3C-SiC (F4̄3m), Ta interstitial defect, in the lowest-energy configuration along its migration path; r²SCAN (remark: not checked against measurements); lowest principal value of the defect elastic dipole, q = +4, Fermi energy at the valence-band maximum (expansion positive) 24.5 eV; intermediate principal value of the elastic dipole tensor (positive = expansive) for charge state +4, Fermi level at the VBM 24.9 eV; most positive principal value of the elastic dipole tensor for charge state +4, Fermi level pinned at the VBM (positive for an expansive defect) 25.3 eV
HfZrO₄ (Pc), Sc substitutional on Hf neighboring a Sr substitutional on Hf, ordered alloy, lowest-energy configuration for each charge state; r²SCAN (remark: not checked against measurements); lowest principal value of the defect elastic dipole, q = -1, Fermi energy at the valence-band maximum (expansion positive) 13.1 eV; intermediate principal value of the elastic dipole tensor (positive = expansive) for charge state -1, Fermi level at the VBM 19.0 eV; most positive principal value of the elastic dipole tensor for charge state -1, Fermi level pinned at the VBM (positive for an expansive defect) 24.0 eV
m-ZrO₂, F substitutional on O neighboring a Sc substitutional on Zr, minimum-energy configuration at every charge state; DD-r²SCAN (remark: not checked against measurements); lowest principal elastic dipole moment at charge 0 (positive sign: defect expands the lattice) -3.3 eV; median of the three elastic dipole tensor eigenvalues for the defect with charge 0 (positive when the crystal tends to expand) -0.2 eV; largest principal value of the elastic dipole tensor in charge state 0 (positive for lattice expansion) 1.2 eV
o-HfO₂ (Pca2₁), C substitutional on O neighboring a La substitutional on Hf, minimum-energy configuration at every charge state; r²SCAN (remark: the supercell may bias an open shell's anisotropy; not checked against measurements); lowest principal elastic dipole moment at charge 0 (positive sign: defect expands the lattice) 16.0 eV; median of the three elastic dipole tensor eigenvalues for the defect with charge 0 (positive when the crystal tends to expand) 21.1 eV; largest principal value of the elastic dipole tensor in charge state 0 (positive for lattice expansion) 33.9 eV
θ-Al₂O₃ (C2/m), Hf substitutional on Al neighboring a H interstitial defect, minimum-energy configuration at every charge state; r²SCAN (remark: not checked against measurements); lowest principal elastic dipole moment at charge 0 (positive sign: defect expands the lattice) 12.8 eV; median of the three elastic dipole tensor eigenvalues for the defect with charge 0 (positive when the crystal tends to expand) 18.8 eV; largest principal value of the elastic dipole tensor in charge state 0 (positive for lattice expansion) 19.8 eV
wurtzite GaN (P63mc), Be on Ga's site next to a vacancy of Ga, in its lowest form at each charge; HSE (remark: the pair may not be bound; not checked against measurements); lowest principal value of the defect elastic dipole, q = -3, Fermi energy at the valence-band maximum (expansion positive) -5.5 eV; intermediate principal value of the elastic dipole tensor (positive = expansive) for charge state -3, Fermi level at the VBM -3.4 eV; most positive principal value of the elastic dipole tensor for charge state -3, Fermi level pinned at the VBM (positive for an expansive defect) 1.0 eV
diamond (C), substitutional Al neighboring substitutional Mg, minimum-energy configuration at every charge state; DD-r²SCAN; lowest principal value of the defect elastic dipole, q = -1, Fermi energy at the valence-band maximum (expansion positive) 16.1 eV; intermediate principal value of the elastic dipole tensor (positive = expansive) for charge state -1, Fermi level at the VBM 64.7 eV; most positive principal value of the elastic dipole tensor for charge state -1, Fermi level pinned at the VBM (positive for an expansive defect) 64.7 eV
w-AlN, Hf substitutional on Al neighboring a Sc substitutional on Al, minimum-energy configuration at every charge state; HSE (remark: not checked against measurements); lowest principal value of the defect elastic dipole, q = -1, Fermi energy at the valence-band maximum (expansion positive) 6.9 eV; intermediate principal value of the elastic dipole tensor (positive = expansive) for charge state -1, Fermi level at the VBM 31.7 eV; most positive principal value of the elastic dipole tensor for charge state -1, Fermi level pinned at the VBM (positive for an expansive defect) 31.8 eV
zircon-type HfSiO₄, vanadium substitutional on Hf, minimum-energy configuration at every charge state; HSE (remark: the supercell may bias an open shell's anisotropy; not checked against measurements); lowest principal elastic dipole moment at charge 0 (positive sign: defect expands the lattice) -13.1 eV; median of the three elastic dipole tensor eigenvalues for the defect with charge 0 (positive when the crystal tends to expand) -10.5 eV; largest principal value of the elastic dipole tensor in charge state 0 (positive for lattice expansion) -10.5 eV
rutile SnO₂, Cr substitutional on Sn, minimum-energy configuration at every charge state; DD-r²SCAN (remark: the spin is unsure; the supercell may bias an open shell's anisotropy; not checked against measurements); lowest principal value of the defect elastic dipole, q = +1, Fermi energy at the valence-band maximum (expansion positive) -16.0 eV; intermediate principal value of the elastic dipole tensor (positive = expansive) for charge state +1, Fermi level at the VBM -15.4 eV; most positive principal value of the elastic dipole tensor for charge state +1, Fermi level pinned at the VBM (positive for an expansive defect) -10.8 eV
β-Si₃N₄, C substitutional on Si neighboring a Mg substitutional on Si, minimum-energy configuration at every charge state; r²SCAN (remark: not checked against measurements); lowest principal value of the defect elastic dipole, q = -2, Fermi energy at the valence-band maximum (expansion positive) 0.9 eV; intermediate principal value of the elastic dipole tensor (positive = expansive) for charge state -2, Fermi level at the VBM 4.3 eV; most positive principal value of the elastic dipole tensor for charge state -2, Fermi level pinned at the VBM (positive for an expansive defect) 19.9 eV
zinc-blende ZnS (F-43m), interstitial Ge, in the lowest form on its migration path; HSE (remark: a rival form or path lies close; not checked against measurements); lowest principal elastic dipole moment at charge 0 (positive sign: defect expands the lattice) 12.9 eV; median of the three elastic dipole tensor eigenvalues for the defect with charge 0 (positive when the crystal tends to expand) 12.9 eV; largest principal value of the elastic dipole tensor in charge state 0 (positive for lattice expansion) 19.2 eV
c-Si, Bi–vacancy pair, minimum-energy configuration at every charge state; r²SCAN (remark: the spin is unsure); lowest principal value of the defect elastic dipole, q = +1, Fermi energy at the valence-band maximum (expansion positive) -4.8 eV; intermediate principal value of the elastic dipole tensor (positive = expansive) for charge state +1, Fermi level at the VBM 1.5 eV; most positive principal value of the elastic dipole tensor for charge state +1, Fermi level pinned at the VBM (positive for an expansive defect) 6.4 eV
wurtzite ZnO (P6₃mc), Ga substitutional on Zn neighboring a Zn vacancy, minimum-energy configuration at every charge state; HSE (remark: not checked against measurements); lowest principal value of the defect elastic dipole, q = +1, Fermi energy at the valence-band maximum (expansion positive) 3.8 eV; intermediate principal value of the elastic dipole tensor (positive = expansive) for charge state +1, Fermi level at the VBM 4.9 eV; most positive principal value of the elastic dipole tensor for charge state +1, Fermi level pinned at the VBM (positive for an expansive defect) 4.9 eV
ZrSiO₄ (I4₁/amd), B interstitial defect, in the lowest-energy configuration along its migration path; HSE (remark: a rival form or path lies close; not checked against measurements); lowest principal value of the defect elastic dipole, q = -1, Fermi energy at the valence-band maximum (expansion positive) 8.6 eV; intermediate principal value of the elastic dipole tensor (positive = expansive) for charge state -1, Fermi level at the VBM 25.6 eV; most positive principal value of the elastic dipole tensor for charge state -1, Fermi level pinned at the VBM (positive for an expansive defect) 30.8 eV
MgO (Fm-3m), N on O's site next to Na on Mg's site, in its lowest form at each charge; DD-r²SCAN (remark: the supercell may bias an open shell's anisotropy; not checked against measurements); lowest principal elastic dipole moment at charge 0 (positive sign: defect expands the lattice) 6.0 eV; median of the three elastic dipole tensor eigenvalues for the defect with charge 0 (positive when the crystal tends to expand) 8.5 eV; largest principal value of the elastic dipole tensor in charge state 0 (positive for lattice expansion) 13.0 eV